Computed values

SrPt2GaSn in P21/m / r²SCAN / reflectance (450 nm) 51 % / reflectance (550 nm) 61 % / reflectance (633 nm) 66 % / reflectance (650 nm) 65 %